crystal	case	method	remark	result
amorphous SiO2 film surface with an areal OH density of 4.1/nm²	reaction O-H* + Hf(MeCp)2Me(OMe) → O-Hf(MeCp)2(OMe)* + CH4 (Hf(MeCp)2Me(OMe) = methoxo(methyl)bis(methylcyclopentadienyl)hafnium) at a full inhibitor layer of trimethoxy(propyl)silane (bound by Si(nPr)(OMe)3 + H* → SiC5H13O2* + CH4O; 2.8 per nm²), lateral cell area 1.45 nm², under 10 Pa of gas	transition-state theory on rev-vdW-DF2//r2SCAN+rVV10	not checked against measurements; a structure isn't fully relaxed; from a constrained structure, not a true saddle; one patch of a glass that a learned potential made; the slab has a lower form; with estimated vibrations	log10 of the rate constant of the reaction from the adsorbed state in s⁻¹ (250 °C) -31.1
clean Ru(0001) surface	reaction Hf(NMe2)4 → Hf(NMe2)4* (between the inhibitors; Hf(NMe2)4 = tetrakis(dimethylamido)hafnium) at a full inhibitor layer of 1,2,4-triazole (bound by triazole → C2H3N3*; 3.8 per nm²), less one molecule per cell,, lateral cell area 1.57 nm², under 10 Pa of gas	transition-state theory on optB88-vdW//r2SCAN+rVV10	not checked against measurements; from a constrained structure, not a true saddle; the inhibitors move aside, over an unknown barrier; the top may be a constrained point on the way into the layer; with estimated vibrations	log10 of the rate constant of the reaction from the adsorbed state in s⁻¹ (250 °C) 8.5
amorphous HfO2 film surface with an areal OH density of 6.7/nm²	reaction ZrCp(NMe2)3 → Zr(C5H5)(NMe2)2* + NMe2* (ZrCp(NMe2)3 = (cyclopentadienyl)tris(dimethylamido)zirconium), lateral cell area 1.19 nm², under 10 Pa of gas	transition-state theory on HSE06-D3(BJ)//r2SCAN+rVV10	r2SCAN+rVV10 missed its lab check on sticking probabilities; a lower path may exist; includes a rearrangement of the surface; one patch of a glass that a learned potential made; the saddle may be that of another motion; with estimated vibrations	log10 of the rate constant of the reaction from the adsorbed state in s⁻¹ (250 °C) -0.3
a-Si3N4 with 4.3 NH2/nm² and 4.3 NH/nm²	reaction RuO4 → RuO4* (in which the surface's Si-N bond parts) at a full inhibitor layer of butylamine (bound by BuNH2 → C4H11N*; 1.7 per nm²), lateral cell area 1.16 nm², under 10 Pa of gas	transition-state theory on HSE06-D3(BJ)//r2SCAN+rVV10	not checked against measurements; from a constrained structure, not a true saddle; its edge-sharing tetrahedra may be unusually reactive; one patch of a glass that a learned potential made; the adsorbed precursor is ionized, so this holds only at about one per cell; the slab has a lower form; with estimated vibrations	log10 of the rate constant of the reaction from the adsorbed state in s⁻¹ (250 °C) -23.2
clean W(110) surface	reaction Hf(NEtMe)4 → Hf(NEtMe)3* + NEtMe* (Hf(NEtMe)4 = tetrakis(ethylmethylamido)hafnium) at a full inhibitor layer of ethanol (bound by EtOH → C2H5O* + ½ H2; 6.7 per nm²), less one molecule per cell,, lateral cell area 1.48 nm², under 10 Pa of gas	transition-state theory on rev-vdW-DF2//r2SCAN+rVV10	not checked against measurements; a higher saddle may lie on the way; from a constrained structure, not a true saddle; the reference layer relaxed to a lower form; with estimated vibrations	log10 of the rate constant of the reaction from the adsorbed state in s⁻¹ (250 °C) -25.9
clean Pt(111) surface	reaction AcOH → C2H3O2* + H* (by C-H scission; AcOH = acetic acid), lateral cell area 1.07 nm², under 10 Pa of gas	transition-state theory on rev-vdW-DF2//r2SCAN+rVV10	this method missed its lab check on sticking probabilities; its electronic state is in doubt; with estimated vibrations	log10 of the rate constant of the reaction from the adsorbed state in s⁻¹ (250 °C) 3.3
amorphous Al2O3 film surface with an areal OH density of 7.2/nm²	reaction O-[C3H9Si]* + MoOF4 → O-MoOF3* + [C3H9Si]F at a full inhibitor layer of (dimethylamino)trimethylsilane (bound by SiMe3(NMe2) + H* → SiC3H9* + C2H7N; 2.7 per nm²), lateral cell area 1.11 nm², under 10 Pa of gas	transition-state theory on optB88-vdW//r2SCAN+rVV10	not checked against measurements; an unconfirmed saddle; one patch of a glass that a learned potential made; the slab has a lower form; with estimated vibrations	log10 of the rate constant of the reaction from the adsorbed state in s⁻¹ (400 °C) 4.3
clean Mo(110) surface	reaction Ru(tmm)(CO)3 → Ru(tmm)(CO)2* + CO* (Ru(tmm)(CO)3 = tricarbonyl(trimethylenemethane)ruthenium) at a full inhibitor layer of acetic acid (bound by AcOH → C2H3O* + O* + ½ H2; 3.9 per nm²), lateral cell area 1.54 nm², under 10 Pa of gas	transition-state theory on optB88-vdW//r2SCAN+rVV10	not checked against measurements; from a constrained structure, not a true saddle; with estimated vibrations	log10 of the rate constant of the reaction from the adsorbed state in s⁻¹ (250 °C) 1.7
amorphous WO3 with an OH density of 4.1 nm⁻², as a model of native W oxide	reaction [C4H9O3P]H* + Ru(EtCp)2 → [C4H9O3P]Ru(EtCp)* + EtCpH (Ru(EtCp)2 = bis(ethylcyclopentadienyl)ruthenium) at a full inhibitor layer of butylphosphonic acid (bound by BuPO3H2 + OH* → PC4H10O3* + H2O; 1.4 per nm²), less one molecule per cell,, lateral cell area 1.46 nm², under 10 Pa of gas	transition-state theory on rev-vdW-DF2//r2SCAN+rVV10	not checked against measurements; one patch of a glass that a learned potential made; with estimated vibrations	log10 of the rate constant of the reaction from the adsorbed state in s⁻¹ (250 °C) -8.5
Si0.5Ge0.5(100)-2×1 surface with one hydrogen atom bonded to each end of every dimer	reaction Ge-H* + HfCl4 → Ge-HfCl3* + HCl, lateral cell area 1.22 nm², under 10 Pa of gas	transition-state theory on ωB97M-V//r2SCAN+rVV10	r2SCAN+rVV10 missed its lab check on sticking probabilities; one random arrangement of the alloy; with estimated vibrations	log10 of the rate constant of the reaction from the adsorbed state in s⁻¹ (250 °C) -2.4
amorphous Ta2O5 film surface with an areal OH density of 4.7/nm²	reaction O-H* + MoO2Cl2 → O-MoOCl2(OH)*, lateral cell area 1.27 nm², under 10 Pa of gas	transition-state theory on ωB97M-V//r2SCAN+rVV10	r2SCAN+rVV10 missed its lab check on sticking probabilities; a lower path may exist; a proton moves first, over the path's highest saddle; includes a surface proton's move; one patch of a glass that a learned potential made; other bonds change too; the slab has a lower form	log10 of the rate constant of the reaction from the adsorbed state in s⁻¹ (250 °C) 11.1
clean TiN (100) facet	reaction Ru(EtCp)(dmpd) → Ru(EtCp)* + dmpd* (Ru(EtCp)(dmpd) = (2,4-dimethylpentadienyl)(ethylcyclopentadienyl)ruthenium) at a full inhibitor layer of butanal (bound by butanal → C4H7O* + ½ H2; 5.6 per nm²), lateral cell area 1.78 nm², under 10 Pa of gas	transition-state theory on optB88-vdW//r2SCAN+rVV10	not checked against measurements; a surface atom is drawn up, over an unknown barrier; from a constrained structure, not a true saddle; the inhibitors move aside, over an unknown barrier; with estimated vibrations	log10 of the rate constant of the reaction from the adsorbed state in s⁻¹ (250 °C) -58.6